Simulation summary

compound, system, theory, remark, result
polar orthorhombic (Pca21) HfO₂ with La on 6.25% of the cation sites and compensating vacancies on 1.56% of the O sites, "cell and ions relaxed to zero stress, single Hf₃₀La₂O₆₃ SQS cell", HSE06, not checked against measurements, calculated band gap (counting any defect levels) 5.11 eV
rutile TiO2, "(111) film at -1% biaxial strain, space group C2/m", PBEsol, not checked against measurements; its symmetry isn't settled, calculated band gap 1.86 eV
a 5-layer stack of MoS2 in AbA BaB CbC BcB CbC stacking, "sites lettered from the bottom, anions in capitals", optB86b-vdW, not checked against measurements, calculated band gap 0.96 eV
NaCl-type MgO with 1 Be substituted for Mg per 16 formula units, "epitaxial (001) film at -2% misfit strain, monoclinic Cm", r2SCAN+rVV10, not checked against measurements, calculated band gap 5.87 eV
CaZrO₃ perovskite, "(111) epilayer with 0% biaxial strain, sp. gr. P21/c", DD-PBE0 on r2SCAN+rVV10 geometries, not checked against measurements, calculated band gap 6.00 eV
wurtzite-type AlN with lutetium substituted on 33.3% of the cation sites, "(0001)-oriented film at -3% biaxial strain, single Al₃₂Lu₁₆N₄₈ special quasirandom structure", r2SCAN+rVV10, the same calculation in HSE06 missed its lab check, calculated band gap (counting any defect levels) 3.69 eV
"tetragonal P42/nmc phase of Hf₀.₅Zr₀.₅O₂ with Gd (6.25% of cation sites) and Ce (3.12% of cation sites), charge-balanced by vacancies on 1.56% of the O sublattice", "cell and ions relaxed to zero stress, single Zr₁₅Hf₁₄Gd₂CeO₆₃ SQS cell", PBEsol, not checked against measurements; 4f levels left out, calculated band gap (counting any defect levels) 2.19 eV
Ruddlesden-Popper-type Ca₃Hf₂O₇, "(001) film at -2% biaxial strain, space group Cmc21", DD-PBE0 on r2SCAN+rVV10 geometries, not checked against measurements, calculated band gap 6.85 eV
rutile TiO₂ supercell (8 formula units) containing 1 oxygen vacancy and 2 Al substituting for Ti, "lowest arrangement found, (110) film strained 50% of the way to the lattice of MoO2, space group Cm", HSE06 on r2SCAN+rVV10 geometries, not checked against measurements, calculated band gap 3.77 eV
wurtzite AlN co-doped with Li (8.33% of cation sites) and Ti (16.7% of cation sites), "cell and ions relaxed to zero stress, single Al₃₆Ti₈Li₄N₄₈ SQS cell", LDA, the same calculation in HSE06 missed its lab check, calculated band gap (counting any defect levels) 1.08 eV
wurtzite GaN with Gd on 33.3% of the cation sites, "(0001) film at 0% biaxial strain, one quasi-random Ga32Gd16N48 cell", HSE06 on r2SCAN+rVV10 geometries, this method missed its lab check; 4f levels left out, calculated band gap (counting any defect levels) 2.90 eV
wurtzite Al₀.₇₅Sc₀.₂₅N:Si with 6.25% cation-site substitution and 2.08% of cation sites vacant for charge compensation, "(0001)-oriented film at +2% biaxial strain, single Al₃₂Sc₁₂Si₃N₄₈ special quasirandom structure", HSE06 on r2SCAN+rVV10 geometries, this method missed its lab check, calculated band gap (counting any defect levels) 3.93 eV